Calculated properties

- thermal ALD of TiSi2 on Si-terminated C54-TiSi2(111) from Ti(N(CH3)2)3Cp, then Si3H8, doses: 10 Pa for 2 s then 100 Pa for 10 s, with 5 s purges: a mean-field microkinetic model on rev-vdW-DF2 (worse than guessing on published processes) (remark: this model missed its lab check; the model has no sink for the precursor's carbon, so any that stays limits growth; saturation is unsure, as dense layers rebuild the surface; no growth of TiSi2, with solid SiC favoured; that may be false, as this functional puts deposition too far uphill) net Si growth per cycle (400 °C) 0.00 atoms/nm², net Ti growth per cycle (400 °C) 0.00 atoms/nm²
- thermal atomic layer deposition of WSi2 from WF6 followed by SiH4 on the Si-terminated (112) surface of tetragonal WSi2, doses: 10 Pa for 2 s then 100 Pa for 10 s, with 5 s purges: a mean-field microkinetic model on r²SCAN+rVV10//rev-vdW-DF2 (worse than guessing on published processes) (remark: this model missed its lab check; some by-products' volatility is assumed; saturation is unsure, as dense layers rebuild the surface; no growth of WSi2; that may be false, as this functional puts deposition too far uphill; not yet steady) net Si growth per cycle (200 °C) -0.032 atoms/nm², net W growth per cycle (200 °C) 0.023 atoms/nm²